Computed values

With SCAN, we obtain for monoclinic Mg4ZnS2Te3 in Cm, #8 (with the lattice vectors of Cd4ZnS2Te3) (remark: doubtful) a mean electron mass of 0.18 m_e.

With PBEsol, we obtain for B1 potassium fluoride a mean electron mass of 0.54 m_e.

Calculations on hexagonal ordered Sn0.5Si0.5O2 in P63mc, #186 (with the lattice vectors of SiGeO4) with PBEsol yield a mean electron mass of 0.58 m_e.

With PBE, we obtain for hexagonal LuYO3 in P63/mmc, #194 a mean electron mass of 0.39 m_e.

Calculations on rhombohedral MnTiO3 (manganese titanate) in R3c, #161 (+3% isotropic strain within the (0001) plane) with PBE (remark: doubtful) yield a mean electron mass of 2.40 m_e.

With PBE+D3(BJ), we obtain for monoclinic LiAgF4 in P21/c, #14 (ε = +4.5% along [100], all other strain components zero) (remark: doubtful) a mean electron mass of 3.66 m_e.

With LDA, we obtain for trigonal ScGe2SbSe5 in P3m1, #156 (remark: doubtful) a mean electron mass of 0.55 m_e.

With r2SCAN, we obtain for trigonal CdHgZnSe3 in P3m1, #156 a mean electron mass of 0.05 m_e.

With LDA, we obtain for hexagonal cadmium telluride (-3% biaxial strain parallel to (0001), zero out-of-plane strain) a mean electron mass of 0.07 m_e. Experimentally, unstrained CdTe (zincblende, F-43m) has an electron mass of 0.11 m_e (300 K).

Calculations on Zn2STe in P3m1 (-0.75% biaxial strain in the (11-20) plane) with PBEsol (remark: doubtful: the gap is so narrow that the bands may be inverted) yield a mean electron mass of 0.12 m_e.

Calculations on orthorhombic YAlO3 (yttrium orthoaluminate) in Imma, #74 (+1% isotropic strain within the (001) plane) with GLLB-SC yield a mean electron mass of 0.84 m_e.

With r2SCAN, we obtain for ilmenite NaSbO3 in R-3 a mean electron mass of 0.41 m_e.

With PBE+D3(BJ), we obtain for Hf4S7Se in P3m1 a mean electron mass of 0.54 m_e.

With r2SCAN, we obtain for tetragonal ordered Hf0.5Zr0.5O2 in P4/mmm, #123 (remark: doubtful) a mean electron mass of 0.89 m_e.

Calculations on BaPbHf2O6 in Amm2 with PBEsol (remark: doubtful) yield a mean electron mass of 0.69 m_e.

With LDA, we obtain for NiAs-type barium oxide a mean electron mass of 0.53 m_e. As measured, BaO (phase not stated) has an electron mass of 0.86 m_e (500 to 700 K, polaron, Hall mobility).

With LDA, we obtain for rhombohedral ordered Ga1.5Al0.5O3 in R3, #146 a mean electron mass of 0.26 m_e.

Calculations on cubic perovskite rubidium lead trichloride (at p = 2 GPa) with vdW-DF2 yield a mean electron mass of 0.25 m_e.

Calculations on Cd3HgZn2S6 in Cm (+2.4% uniaxial strain along [100], other dimensions held) with PBE yield a mean electron mass of 0.11 m_e.

With PBEsol, we obtain for orthorhombic CaSc2TiO6 in Imm2, #44 (remark: doubtful) a mean electron mass of 3.64 m_e.

With LDA, we obtain for Mo4SeTe7 in P3m1 (+1% biaxial strain in the (0001) plane) (remark: doubtful: the gap is so narrow that the bands may be inverted) a mean electron mass of 0.80 m_e.

Calculations on monoclinic ordered KCl0.5Br0.5 in C2/m, #12 (shear strain of +2.25% between the [100] and [010] directions) with PBEsol yield a mean electron mass of 0.40 m_e.

With MS2, we obtain for cubic SiO2 (silica) in Fd-3m, #227 a mean electron mass of 0.58 m_e. When SiO2 (amorphous) is measured, the electron mass is 0.5 m_e (film, tunnelling effective mass, thermally grown thin oxide, Fowler-Nordheim tunnelling).

With r2SCAN, we obtain for trigonal TiO2 (titanium dioxide) in P3221, #154 (with the lattice vectors of SnO2) a mean electron mass of 1.67 m_e. Experimentally, unstrained TiO2 (anatase, I41/amd) has an electron mass of 1 m_e (single crystal).